crystalline SiO₂ in the α-cristobalite form, (101) face, with 4.9 F atoms/nm², ligand transfer F* + WCl6 → Cl* + WFCl5, which hands Cl to a top Si atom (originally bonded to 3 O and 1 F), 1.63 nm² surface cell / r²SCAN+rVV10 (remark: this method missed its lab check on barriers) / activation energy from the adsorbed state: 1.88 eV / relative energy of the transition state, with the separated reactants as zero: 1.44 eV / reverse barrier from the adsorbed products: 1.61 eV / max_(i<j) (Ej − Ei) along the reaction path, including desorption: 1.88 eV
Si-H/NH-terminated β-Si₃N₄(0001) at 6.0 and 6.0 nm⁻² respectively, etch step (*N)2(*NH)SiH + H2O(g) → (*N)2SiH(OH)···*NH2 (H2O adding across the Si-N back bond (to *NH)), 1.50 nm² surface cell / HSE06-D3(BJ)//r²SCAN+rVV10 (remark: r2SCAN+rVV10 missed its lab check on barriers) / activation energy from the adsorbed state: 1.59 eV / transition-state energy minus the sum of the isolated reactant energies: 1.21 eV / backward activation energy Ea,b: 0.64 eV / overall forward barrier (maximum energy rise between any two states in reaction order): 1.59 eV
Si(100)-(2×1), with one H on each dimer atom, reaction Si-H* + Al(iBu)3 → Si-Al(iBu)2* + isobutane (ligand exchange on a hydrogen-ended surface), 1.18 nm² cell / rev-vdW-DF2//r²SCAN+rVV10 (remark: not checked against measurements; crowded by its periodic images) / activation energy from the adsorbed state: 0.85 eV / energy of the activated complex with the isolated reactants taken as zero: -0.01 eV / reverse barrier from the adsorbed products: 1.33 eV / effective activation barrier E_eff (maximum height of any state above any preceding state, desorption included): 0.85 eV
Ge(111) terminated with one Br per outermost Ge atom, etch step (*Ge)3GeBr + NH3(g) → (*Ge)3Ge(NH2) + HBr(g) (NH3 replacing Br), 1.25 nm² surface cell / HSE06-D3(BJ)//r²SCAN+rVV10 (remark: r2SCAN+rVV10 missed its lab check on barriers; a higher saddle may lie on the way; other bonds change too) / activation energy from the adsorbed state: 1.01 eV / relative energy of the transition state, with the separated reactants as zero: 0.86 eV / reverse barrier from the adsorbed products: 0.36 eV / max_(i<j) (Ej − Ei) along the reaction path, including desorption: 1.04 eV
hydroxylated α-Al₂O₃(0001), with 15.3 bridging OH per nm², reaction O-Zr(NMe2)3* + H2O → O-Zr(NMe2)2(OH)* + HNMe2 (co-reactant's ligand exchange; following O-H* + Zr(NMe2)4 → O-Zr(NMe2)3* + HNMe2; the grafted Zr is bonded to one O and two OH of the surface), 1.37 nm² supercell / HSE06-D3(BJ)//r²SCAN+rVV10 (remark: r2SCAN+rVV10 missed its lab check on barriers; a lower path may exist) / E_act, referenced to an intermediate: 0.61 eV / energy of the activated complex with the isolated reactants taken as zero: -0.34 eV / backward barrier from an intermediate: 0.63 eV / effective activation barrier E_eff (maximum height of any state above any preceding state, desorption included): 0.61 eV
clean GaN(10-10), reaction N2H4(g) → NH2* + NH2* (dissociative adsorption; NH2 goes to the Ga atom and NH2 to the N atom) at two top atoms that face each other across a trough (bare Ga and bare N), 1.32 nm² cell / rev-vdW-DF2//r²SCAN+rVV10 (remark: r2SCAN+rVV10 missed its lab check on barriers) / activation energy from the adsorbed state: 2.33 eV / ΔE‡ measured from the infinitely separated reactants: 0.32 eV / ΔE‡_rev: 1.88 eV